Simulation summary

Calculations on a surface W atom (bonded to 10 W, and to N of the adsorbate; 0.1 Å above the adsorbate-free surface's top heavy atom) beside intact adsorbed SiMe3(NHSiMe3) on bare W(110) (coverage 0.88 per nm²) with RPBE ΔSCF on r²SCAN+rVV10 geometries (remark: its lab check passed, but had no case like this; at best metastable, as a reacted form is lower) yield a W 4f7/2 binding energy (referenced to the Fermi level, calibrated to one measured line) of 31.33 eV and a binding energy offset of the tungsten 4f7/2 photoemission peak from the substrate's own peak of -0.06 eV.